Simulation summary

Within r²SCAN+rVV10, the reaction WCl5 → WCl4* + Cl* (dissociative adsorption) on bare Cu(110) (1.08 nm² cell) is found to have a Bader charge of the reacting W atom at the transition state of 1.50 e and a Bader charge of the reacting Cl atom at the transition state of -0.54 e.